Ca2Zn4Al3Sn [C222] by r2SCAN meta-GGA -> ρ 4.551 g/cm3, mean nearest-neighbor separation 2.660 Å, unit-cell parameter a 5.843 Å, unit-cell edge length b 11.57 Å, length of lattice vector c 5.841 Å, avg. distance from Al to its 8 NNs 2.779 Å